## H2 N5 Nb1 Zr5 (P6_3mc)
r2SCAN results
ρ: 7.09 g/cm³
E_coh per atom: 6.37 eV per atom
total density of states (TDOS) at E_F: 0.294 per eV per atom

## In1 Mo3 Re3 Se8 (R3)
r2SCAN+rVV10 results
bulk elastic modulus: 61 GPa

## As1 Co3 Ge2 (P-62m)
r2SCAN results
remark: the magnetic order is undecided
maximum magnetic moment on an individual atom: 0.23 μB
μ_0M_s: 0.00 T
absolute value of the spin polarization at E_F: 0.00 %
magnetic energy difference ΔE = E_other − E_FM (lowest-energy other order): -3 meV per magnetic atom

## Al3 B8 V1 (P6/mmm)
r2SCAN results
ρ: 3.65 g/cm³
energy relative to competing phases: 33 meV per atom
E_coh per atom: 5.61 eV per atom
total density of states (TDOS) at E_F: 0.17 per eV per atom

## Pt2HgSb (Pbcm)
r2SCAN results
ρ: 14.37 g/cm³
energy relative to competing phases: -15 meV per atom
E_coh per atom: 3.88 eV per atom
total density of states (TDOS) at E_F: 0.30 per eV per atom

## Ba1 La2 O4(211) surface (Fd-3m)
r2SCAN results
remark: may be polar
surface energy per unit area: 0.93 J m⁻²

## C15 ZrCr2(311) surface (Fd-3m), no spin
PBEsol results
surface energy per unit area: 2.84 J m⁻²

## Cl2 Mo1 Te2 V1 (P3m1)
HSE06 results
calculated E_gap: 1.51 eV

## Lu3CuO6 (P-1)
r2SCAN+U results
bulk elastic modulus: 167 GPa

## C6 Na3 S1 (Pmmn)
r2SCAN results
ΔH_f: -0.36 eV per atom

## Ba2 Pd1 Rb6 (P-3m1)
r2SCAN+rVV10 results
average volume per atom: 72.3 Å3/atom

## Ba1 Bi1 F6 Li2 (Fm-3m)
r2SCAN results
bulk elastic modulus: 86 GPa